- monoclinic PbBi₂CdMn₄Al₂O₁₆ (Pm): r²SCAN+rVV10 enthalpy of formation -2.07 eV atom⁻¹
- monoclinic Bi(TeO₃)I (P2₁/c): r²SCAN+D4 enthalpy of formation -1.10 eV atom⁻¹
- SiB3 (Imma): r²SCAN enthalpy of formation -0.04 eV atom⁻¹
- Heusler TiMnCo₂: r²SCAN enthalpy of formation -0.38 eV atom⁻¹
- cubic Y₁₁Ni₆₀C₆ (Im-3m): r²SCAN enthalpy of formation -0.23 eV atom⁻¹
- rhombohedral TaWC₂ (R-3m): r²SCAN enthalpy of formation -0.20 eV atom⁻¹
- trigonal Zn₂₈PdO₃₀ (P31m): r²SCAN enthalpy of formation -1.53 eV atom⁻¹
- rhombohedral Zr₅Cd₄SnB₈ (R3m): GGA-PBEsol enthalpy of formation -0.76 eV atom⁻¹
- orthorhombic TlIn₃As₂P₂ (Cmm2): r²SCAN enthalpy of formation -0.25 eV atom⁻¹
- Mg2Fe3Ni9P7 (P-6): r²SCAN enthalpy of formation -0.57 eV atom⁻¹
- hexagonal YNi₄B (P6/mmm), spin polarization neglected: r²SCAN enthalpy of formation -0.46 eV atom⁻¹
- cubic Sc₄CoIr (F-43m): r²SCAN enthalpy of formation -0.45 eV atom⁻¹
- monoclinic IrTa₇Nb₇ReO₄₀ (Cm): r²SCANh enthalpy of formation -2.71 eV atom⁻¹
- monoclinic Mg₂ZnTe₃ (C2/m): r²SCAN+rVV10 enthalpy of formation -0.78 eV atom⁻¹
- triclinic Li₇TlAg₃₂F₄₀ (P1): r²SCAN enthalpy of formation -1.51 eV atom⁻¹
- Na8Al6HSi6O26Br (P1): r²SCAN enthalpy of formation -2.77 eV atom⁻¹
- monoclinic FePd₄ (C2/m): r²SCAN enthalpy of formation -0.10 eV atom⁻¹
- monoclinic As₄P₇ (C2/c): vdW-DF3-opt2 enthalpy of formation 0.07 eV atom⁻¹
- MnAl2 (C2/c): r²SCAN enthalpy of formation -0.23 eV atom⁻¹
- tetragonal La₂SnSb₂Te₃ (P4/nmm): GGA-PBEsol enthalpy of formation -1.04 eV atom⁻¹
- trigonal Ac₂SiCl₂ (P-3m1): r²SCAN+rVV10 enthalpy of formation -1.91 eV atom⁻¹
- orthorhombic scandium tungstate (Pbcn): HSE enthalpy of formation -2.67 eV atom⁻¹; vs expt.: formation enthalpy = -2.839 eV/atom
- Ca2SnGe3O9 (P-1): r²SCAN enthalpy of formation -2.23 eV atom⁻¹
- monoclinic NaSr₆O₆(O₂) (P2₁/m): r²SCAN enthalpy of formation -2.53 eV atom⁻¹
- monoclinic Rh₂SiSb (P2₁/m): GGA-PBEsol enthalpy of formation -0.66 eV atom⁻¹
- monoclinic MoSb₂O₈ (P2/c): r²SCAN enthalpy of formation -1.60 eV atom⁻¹
- orthorhombic Co₃BeSi₂ (Cmmm): r²SCAN enthalpy of formation -0.42 eV atom⁻¹
- Sr3N2H4 (R-3m): r²SCAN+rVV10 enthalpy of formation -0.77 eV atom⁻¹
- trigonal HgZn₃Si₁₂P₃ (P-31m): r²SCAN+rVV10 enthalpy of formation -0.05 eV atom⁻¹
- orthorhombic TlIn₂GaO₅ (Pnma): r²SCAN enthalpy of formation -1.69 eV atom⁻¹
- MgZn2O3 (Immm): r²SCAN enthalpy of formation -2.02 eV atom⁻¹
- tetragonal YAgSe₂ (P-42₁m): r²SCAN enthalpy of formation -1.44 eV atom⁻¹